Calculated properties

Formula & Symmetry & Case & Functional & Remark & Energy of formation [eV] \\
\hline
In4Ga2As3Sb3 & P3m1 & neutral Sb interstitial, 36-atom cell, from the pure elements & DFT (PBEsol) & - & 1.6 \\
ScCu2Al3 & P6/mmm & neutral Sc-on-Cu antisite, 36-atom cell, from the pure elements & DFT-LDA & doubtful: it includes the strain energy of another functional's geometry & 1.4 \\
Ca$_2$Pd$_3$Sb$_4$ & I4/mmm & neutral interstitial Pd (Pd$_{i}$), 36-atom cell, from the pure elements & OFR2 & doubtful: it includes the strain energy of another functional's geometry & 0.0 \\
Mg$_2$Cd$_3$ZnSe$_6$ & Cm & neutral Mg-site vacancy (V$_{Mg}$) (site 2 of 2), 36-atom cell, from the pure elements & r2SCAN meta-GGA & - & 5.4 \\